{"formula": "SrMg2Pt2", "sg": "I4/mmm", "xc": "r²SCAN", "principal component of the electric field gradient at the platinum site [×10²¹ V/m²]": -19.8, "asymmetry parameter η of the Pt EFG tensor": 0.00}
{"formula": "La5Au2In", "sg": "I4/mcm, tetragonal", "xc": "r²SCAN", "principal component of the electric field gradient at the gold site [×10²¹ V/m²]": -8.94, "asymmetry parameter η of the Au EFG tensor": 0.99, "absolute value of eQV_zz/h at the gold nucleus [MHz]": 118, "highest-frequency Au NQR line [MHz]": 68.0}
{"formula": "CaMgIr4", "sg": "F-43m, cubic", "xc": "r²SCAN", "principal component of the electric field gradient at the iridium site [×10²¹ V/m²]": -18.0, "asymmetry parameter η of the Ir EFG tensor": 0.00, "absolute value of eQV_zz/h at the iridium nucleus [MHz]": 355, "highest-frequency Ir NQR line [MHz]": 177}
{"formula": "Hg2NpO4", "sg": "P-1", "xc": "r²SCAN+rVV10", "principal component of the electric field gradient at the mercury site [×10²¹ V/m²]": -51.0, "asymmetry parameter η of the Hg EFG tensor": 0.22, "absolute value of eQV_zz/h at the mercury nucleus [MHz]": 477, "highest-frequency Hg NQR line [MHz]": 240}
{"formula": "SrInIrO6", "sg": "P-31c, trigonal", "xc": "r²SCAN", "principal component of the electric field gradient at the iridium site [×10²¹ V/m²]": 5.44, "asymmetry parameter η of the Ir EFG tensor": 0.00, "absolute value of eQV_zz/h at the iridium nucleus [MHz]": 107, "highest-frequency Ir NQR line [MHz]": 53.6}
{"formula": "Ba2PtBi3", "sg": "Fmmm, orthorhombic", "xc": "r²SCAN+rVV10", "principal component of the electric field gradient at the platinum site [×10²¹ V/m²]": -23.0, "asymmetry parameter η of the Pt EFG tensor": 0.16}
{"formula": "FeNiPt2", "sg": "P4/mmm, tetragonal", "xc": "r²SCAN", "principal component of the electric field gradient at the nickel site [×10²¹ V/m²]": -0.42, "absolute value of eQV_zz/h at the nickel nucleus [MHz]": 1.65, "highest-frequency Ni NQR line [MHz]": 0.826}
{"formula": "Pt6Cu5Au", "sg": "Immm, orthorhombic", "xc": "r²SCAN", "principal component of the electric field gradient at the gold site [×10²¹ V/m²]": -5.84, "asymmetry parameter η of the Au EFG tensor": 0.44, "absolute value of eQV_zz/h at the gold nucleus [MHz]": 77.3, "highest-frequency Au NQR line [MHz]": 39.9}